HSE06 gives H on As's site in cubic BAs in F-43m (neutral, H relaxed off the site) (remark: from a small supercell, whose images affect the defect strongly) a distance from H to B (the nearest B among the neighbors of H and of its starting site) of 1.18 Å, a stretching force constant between H and B (the nearest B among the neighbors of H and of its starting site) of 23.3 eV/Å², a distance from H to As (the 3 nearest As among the neighbors of H and of its starting site) of 2.64 Å, a stretching force constant between H and As (the 3 nearest As among the neighbors of H and of its starting site) of 1.1 eV/Å², a distance from H to B (the 2nd to 4th nearest B among the neighbors of H and of its starting site) of 2.69 Å and a stretching force constant between H and B (the 2nd to 4th nearest B among the neighbors of H and of its starting site) of 0.4 eV/Å².
PBEsol gives H at an interstitial site in c-BN (charge state -1) a distance from H to B (the nearest B) of 1.24 Å, a stretching force constant between H and B (the nearest B) of 7.6 eV/Å², a distance from H to B (the 2nd to 4th nearest B) of 1.56 Å, a stretching force constant between H and B (the 2nd to 4th nearest B) of -0.7 eV/Å², a distance from H to N (the 3 nearest N) of 1.86 Å and a stretching force constant between H and N (the 3 nearest N) of 7.4 eV/Å².